Calculated properties

Within r2SCAN, near-interface N vacancy in SiO2/GaN(1-100) (0.5 Å into GaN from interface no. 1, site having 3 Ga and 1 Si atoms as bonding partners) (remark: one site in one model; the defect moves or rebonds away from this site; includes a wider rearrangement of the stack; the same calculation in HSE06 missed its lab check) is found to have a thermodynamic charge-state transition energy (+3/+1) from the valence band top of GaN of 1.10 eV.

a Si dangling bond with three N back-bonds plus an added O atom near the interface between Si3N4 and the polar faces of GaN (depth 1.0 Å in a-Si3N4 from interface 2 with the N face (000-1) of GaN) was studied in r2SCAN (remark: one site in one model; one charge is only metastable; a lower structure may be missing; the passivant also bonds to other atoms; the same calculation in HSE06 missed its lab check), where its thermodynamic charge-state transition energy (0/-1) from the valence band top of GaN equals 0.17 eV.